Calculated properties

Compound & Symmetry & System & Theory & Remark & Result \\
\hline
amorphous In-Ga-Zn oxide (In:Ga:Zn = 3:1:1) & - & O atom (bonded to 2 In and 1 Ga; 2.65 Å from the defect) at interstitial H (charge -1; as H on metal; nearest metals In at 1.8 Å, Ga at 1.8 Å, In at 3.1 Å, Ga at 3.1 Å and In at 3.4 Å) & LAK on r2SCAN geometries & such values missed their lab check; a learned potential made the glass; usually not the lowest form at this charge & ¹⁷O quadrupolar coupling constant C_Q 4.65 MHz \\
diffusion of oxygen along the Σ3 (111)[1-10] symmetrical tilt grain boundary in face-centered cubic rhodium & - & - & r2SCAN & this method missed its lab check & energy difference between substitutional O and the most stable state of O there 0.25 eV; ΔE(O_i) relative to the most stable O state there 0.00 eV \\
clean (110) surface of tungsten & - & O atom (in CO; bonded to C, and to W of the surface) of reacted CO2 (split into CO (on W) and O (on W)), areal coverage of 0.88 per square nanometer & PBEsol ΔSCF on r2SCAN+rVV10 geometries & its lab check passed, but had no case like this; other products may be lower & O 1s core-level binding energy relative to EF (calibrated against one experimental peak) 531.22 eV \\
NiTiAs & Pnma & DFT-r2SCAN optimised structure, b0 < a0 < c0 & r2SCAN + Boltzmann transport with a constant mean free path & not checked against measurements & three-axis average of the transverse orbital MR at a field-mean free path product of 100 T nm 2.6 %; three-axis average of the transverse orbital MR at a field-mean free path product of 1000 T nm 52 %; orbital magnetoresistance with field parallel to current (average of three axes, B times mean free path = 100 T nm) 1.7 %; orbital magnetoresistance with field parallel to current (average of three axes, B times mean free path = 1000 T nm) 32 % \\
cubic Y2O3 & Ia-3 & Pt_Y center, Wyckoff 24d, CN = 6 (O), d_avg = 2.28 Å & DD-RSH-CAM & the carriers may be the host's own; a charge may not be stable; a further charge may be stable & highest stable charge q 3 e \\
the gas-phase dissociative electron attachment e⁻ + FeI2(CO)2 → FeI(CO)2 + I⁻ & - & - & r2SCAN-D4//ωB97X-D3(BJ) & not checked against measurements; a ground state's spin is unsure & minimum energy thermochemically required for the reaction at 0 K -1.08 eV \\
a-TiO2 with an OH site density of 4.1 sites/nm² & - & reaction C6H6N* + H* → aniline at a full inhibitor layer of aniline (bound by aniline + OH* → C6H6N* + H2O; 2.7 per nm²), A = 1.46 nm² per cell & transition-state theory on r2SCAN+rVV10 & this method missed its lab check on layers' densities and losses; one patch of a glass that a learned potential made; the loss may only thin the layer & log10 of the net rate per site in s⁻¹ at 150 °C, for this reaction in the absence of competing ones 2.7; log10 of the net rate per site in s⁻¹ at 250 °C, for this reaction in the absence of competing ones 5.7; log10 of the net rate per site in s⁻¹ at 350 °C, for this reaction in the absence of competing ones 7.6; log10 of the net rate per site in s⁻¹ at 450 °C, for this reaction in the absence of competing ones 8.9 \\
reaction Mo(N(CH3)2)3* → Mo(N(CH3)2)2* + N(CH3)2* on Si-terminated hexagonal MoSi2(10-11) & - & - & harmonic transition-state theory on rev-vdW-DF2 & this method missed its lab check on barriers; the saddle has no imaginary mode on a rigid slab & 200 °C forward rate constant, log10(k/s⁻¹) 11.9; 300 °C forward rate constant, log10(k/s⁻¹) 12.0; 400 °C forward rate constant, log10(k/s⁻¹) 12.1; lg(k_rev/s⁻¹) at 300 °C, site-normalised, unit coverages 1.6 \\